Ni5CoCr2 [I4/mmm, tetragonal] by r²SCAN (remark: doubtful) => Poisson's ratio (Hill) 0.305, longitudinal sound velocity v_l (polycrystalline) 5.947 km s⁻¹, shear sound speed (polycrystalline) 3.148 km s⁻¹, θ_D^el 470.7 K
Ag5MgSr [I-4m2, tetragonal], neutral silver vacancy (11-fold site), relative to the pure elements, supercell of 28 atoms by HSE (remark: doubtful: it includes the strain energy of another functional's geometry) => energy of formation 0.64 eV
Ru7Mo [P-6m2, hexagonal], (11-20)-oriented surface, 6.8 Å thick layer by GGA-PBEsol => electron work function 4.49 eV
SnRh2Y [P6_3/mmc, hexagonal], antimony-on-tin substitution, 1-in-8 replacement by GGA-PBEsol => energy of substitution -0.22 eV
PdFeSb4 [P2_1/c, monoclinic] by HSE (remark: doubtful: it includes the strain energy of another functional's geometry) => formation energy per atom 0.02 eV per atom
Mg2B [C2/m], (100) surface, 10.8 Å film by DFT-LDA => calculated bandgap energy 0.00 eV
YKFr2Br6 [Fm-3m, cubic], (110)-oriented surface, 12.4 Å thick layer by HSE => calculated bandgap energy 4.91 eV
Cs2PtF6 [P-3m1], (10-10) surface, 10.7 Å film by HSE => nearest-neighbor distance averaged over all atoms 2.204 angstrom, extent of the slab's atomic coordinates along the surface normal 8.771 angstrom, minimum atomic pair distance r_min 1.935 angstrom
YB4 [P4/mbm], (101) surface, 5.2 Å film by GGA-PBEsol => electron work function 4.12 eV; vs experimental value: YB4 (phase not stated): work function 3.45 eV (1890 K, effective work function, approximate, thermionic emission)
NiAs-type aluminum phosphide [P6_3/mmc, hexagonal], cobalt-on-aluminum substitution, 1-in-18 replacement by GGA-PBEsol => energy of substitution 0.64 eV
Mo2V7 [C2/m, monoclinic], (001)-oriented surface, 8.5 Å thick layer by PET-OMAD-S (machine-learned potential) => E_surf 2.85 J/m²
CdPbSe2 [C2/m, monoclinic], indium-on-lead substitution (site 1 of 2), 1-in-12 replacement by r²SCAN => energy of substitution 0.51 eV
FeCr2S4 [C2/m] by GGA-PBEsol => electronic DOS in a window of about ±0.2 eV centered on the Fermi energy 0.656 states/eV per atom
HfZr2TiSi8 [Amm2], Nb substituting for Zr, 1 in 8 by r²SCAN => unit-cell parameter a 7.267 angstrom, unit cell dimension b 3.632 angstrom, length of lattice vector c 14.42 angstrom, average of the 10 shortest interatomic distances from the doping site 2.770 angstrom, ΔV/V (per-atom volumes) -0.831 %
In3Al3As2Sb4 [Cm], neutral Al vacancy (next to 1 As and 3 Sb), 36-atom cell by vdW-DF2 => calculated energy gap between occupied and unoccupied states 0.000 eV
Cd2PbSTe2 [P3m1, trigonal], (11-20)-oriented surface, 9.3 Å thick layer by HSE => calculated lowest direct bandgap 2.471 eV